First-principles data

Formula, Case, Functional, Remark, Result
gaseous GaH(OEt), name: ethoxohydridogallium, ωB97X-D3(BJ), -, Hirshfeld charge on Ga 0.36 e; Hirshfeld charge on the terminal H atom bonded to the central Ga -0.10 e; Hirshfeld group charge q(OEt) -0.26 e; unpaired spin population on gallium from Hirshfeld analysis 0.71; spin population (Hirshfeld) of the terminal hydrogen attached to the central gallium 0.16; Hirshfeld spin population on the ethoxy ligand 0.13
gaseous Ga(Me-amd)⁺, "doublet, cation of: (N,N'-dimethylacetamidinato)gallium", ωB97X-D3(BJ), -, "Hirshfeld charge on Ga 0.69 e; Hirshfeld charge on the N,N'-dimethylacetamidinato ligand 0.30 e; unpaired spin population on gallium from Hirshfeld analysis 0.73; Hirshfeld spin population on the N,N'-dimethylacetamidinato ligand 0.28"
gaseous GaCl2(OMe)⁺, "doublet, cation of: dichloro(methoxo)gallium", ωB97X-D3(BJ), -, Hirshfeld charge on Ga 0.70 e; net charge on each Cl atom from Hirshfeld population analysis -0.04 e; methoxy group Hirshfeld charge q(OMe) 0.39 e; unpaired spin population on gallium from Hirshfeld analysis 0.01; Hirshfeld spin density on each chlorine atom 0.01; OCH3 group spin population (Hirshfeld) 0.97
gaseous GaH(NH2)2⁻, "doublet, anion of: diamidohydridogallium", ωB97X-D3(BJ), the ion is at best metastable, Hirshfeld charge on Ga -0.07 e; Hirshfeld charge on the terminal H atom bonded to the central Ga -0.21 e; Hirshfeld charge per amido ligand -0.36 e; unpaired spin population on gallium from Hirshfeld analysis 0.72; spin population (Hirshfeld) of the terminal hydrogen attached to the central gallium 0.07; Hirshfeld spin population on each NH2 ligand 0.11